First-principles data

Compound	Space group	Functional	Result
La-Pd-Zn-Sn compound La2Pd4ZnSn3	P-4m2	r2SCAN	5d orbital population per La atom (occupied states) 2.1; centroid of the occupied La 5d PDOS (E_F = 0) -2.15 eV; 4f orbital population per La atom (occupied states) 0.1; centroid of the occupied La 4f PDOS (E_F = 0) -1.72 eV; 4d orbital population per Pd atom (occupied states) 9.3; centroid of the occupied Pd 4d PDOS (E_F = 0) -3.29 eV
Tl2CaInBr5 (thallium calcium indium bromide)	Cmc2_1	r2SCAN+rVV10	4p orbital population per Br atom (occupied states) 5.5; band center ε_4p − E_VBM of occupied Br states -2.32 eV